compound	space group	case	functional	remark	highest zone-center phonon frequency [cm⁻¹]
LaAuSb2	P4/nmm	on the lattice of LaCoSb2	PET-OMat-S (machine-learned potential)	without LO-TO splitting	167
Ru-Cu-Al compound RuCuAl	P-3m1, #164	-	DFT-PBEsol	without LO-TO splitting	360
V-Mn compound VMn3	Pm-3m, #221	-	DFT-PBEsol	without LO-TO splitting	375
magnesium silver gallium telluride (Mg2AgGaTe4)	I-42m, #121	-	DFT-PBEsol	without LO-TO splitting	261